Simulation summary

1. BaMn2(P2O7)2 (No. 2): r²SCAN+U C11 156 GPa, C12 60.2 GPa, C13 18.8 GPa, C22 157 GPa, C23 22.1 GPa, C33 84.9 GPa
2. Cr3SeI4Cl3 (P3m1): r²SCAN+U+rVV10 mean local plus induced spin moment per Cr atom 3 Bohr magnetons
3. LiLa4CuO8 (No. 65): HSE06 calculated direct band gap 2.77 eV, calculated SOC-corrected band gap 2.64 eV
4. Ca2BiPtO6 (No. 14): r²SCAN K/G 2.53, compressional wave velocity 5.40 km s⁻¹, vt 2.75 km s⁻¹, mean sound velocity vm 3.08 km s⁻¹, Debye characteristic temperature 389 K, lower limit of lattice thermal conductivity 1.1 W/(m K)